Calculated properties

At the PET-OMat-S (machine-learned potential) level, Nb$_{4}$ZrHfN$_{6}$ (space group C2/m) shows a lowest optical phonon at the zone centre (negative if imaginary) of -60.08 cm⁻¹.

At the DFT (PBE) level, CuInGeS4 (space group I-4) shows a hole mass (harmonic mean over directions) of 0.513 m_e.